r²SCAN run on intermetallic BaSrIn2 (P4/mmm, no. 123) finished: basal-plane resistivity scaling figure of merit (ρ_0λ) = 14.85 10⁻¹⁶ Ω m², ρ_0λ along c = 46.36 10⁻¹⁶ Ω m²
vdW-DF2 run on L12 GaFe3, +1% biaxial strain in the (001) plane (remark: without LO-TO splitting) finished: highest Γ-point phonon frequency = 260 cm-1
GGA-PBEsol run on SbRh3 (Pm-3m, no. 221), -1.2% biaxial strain in the (001) plane finished: DOS within ~0.2 eV of E_F = 0.596 states/eV per atom, average Fermi velocity = 3.242 10⁵ m/s, strain-induced change in total energy = 4.934 meV per atom, mean in-plane stress (negative in compression) = -4.334 GPa
r2SCAN+SOC run on Nb4Ta3TiSi4 (C2/m) finished: DOS within ~0.4 eV of E_F = 0.519 states/eV per atom
MS-B86bl run on scandium oxide (ScO) (P6_3/mmc, no. 194) finished: DOS within ~0.2 eV of E_F = 0.325 states/eV per atom
HLE16 run on calcium manganese chromium selenide (CaMnCr4Se8) (F-43m, no. 216), -1% uniaxial strain along [111] finished: magnetic moment = 1.21 μB/atom
PET-OMat-S (machine-learned potential) run on K3YI6 (R-3) finished: enthalpy of formation = -1.59 eV atom⁻¹
Stillinger-Weber (force field) run on Zn3SSe2 (P3m1, no. 156) finished: cell volume per atom = 21.8 Å³/atom
BEEF-vdW run on CaP2N4 (Cc) finished: enthalpy of formation = -0.78 eV atom⁻¹
GGA-PBEsol run on intermetallic CoNiIn2 (P4/mmm, no. 123) finished: cell volume per atom = 14.8 Å³/atom
DD-RSH-CAM run on cadmium mercury zinc sulfide (Cd2Hg2ZnS5) (R3m, no. 160) finished: calculated bandgap = 1.45 eV
PET-OMat-S (machine-learned potential) run on MgCd2S2Te (P3m1, no. 156) (remark: without LO-TO splitting) finished: highest Γ-point phonon frequency = 286 cm-1
LDA run on Al (R-3m, no. 166) finished: DOS within ~0.4 eV of E_F = 0.376 states/eV per atom, max. Γ phonon freq. (computed cell) = 278.1 cm-1
HSE run on hafnium zirconium carbide (HfZr3C4) (Pm-3m, no. 221) finished: DOS within ~0.2 eV of E_F = 0.067 states/eV per atom
MS1 run on intermetallic TiNb2Ir9 (P-3m1, no. 164) finished: DOS within ~0.4 eV of E_F = 0.471 states/eV per atom
GGA-PBEsol run on RbAsH2 (Imm2, no. 44) finished: cell volume per atom = 23.5 Å³/atom
r2SCAN+D3(BJ) run on Zr3S3SeTe2 (Cm, no. 8), +1.5% biaxial strain in the (001) plane finished: lattice constant a = 6.487 Å, b = 11.22 Å, c-axis lattice parameter = 6.917 Å, mass density = 4.818 g/cm³, mean distance to the closest neighbouring atom = 2.668 Å, minimum distance from Zr to its nearest neighbors = 2.566 Å
optB86b-vdW run on intermetallic Sr2Ag2Al (Immm, no. 71) finished: DOS within ~0.2 eV of E_F = 0.564 states/eV per atom
BEEF-vdW run on aluminum indium tungsten oxide (AlInWO6) (P312, no. 149), -2% biaxial strain in the (10-10) plane finished: strain-induced change in total energy = 11.14 meV per atom, mean in-plane stress (negative in compression) = -8.064 GPa
AM05 run on intermetallic ScTa2Al4 (I4/mmm, no. 139) finished: enthalpy of formation = -0.33 eV atom⁻¹
GGA-PBEsol run on SnAgAuBaGe (C2, no. 5) finished: cell volume per atom = 23.9 Å³/atom
LDA run on InGa3P3Bi (R3m, no. 160) (remark: doubtful: it includes the strain energy of another functional's geometry) finished: enthalpy of formation = -0.15 eV atom⁻¹
mTASK run on lithium barium silver phosphide (LiBa2AgP2) (P-6m2, no. 187) finished: calculated minimum direct energy gap = 1.716 eV
GGA-PBEsol run on ZnTiIrGa (F-43m) (remark: doubtful) finished: low-frequency dielectric constant = 53.3